Computed values

We ran r²SCAN+rVV10 on a freestanding (100)-oriented film of rocksalt GaN (Fm-3m, 8 cation layers thick) ((2×2) surface cell of 36 Å², 3 H₂O adsorbed per side) (remark: not checked against measurements) and found that its polymorph energy of the parent crystal versus bulk wurtzite (P63mc) is 867.8 meV per cation.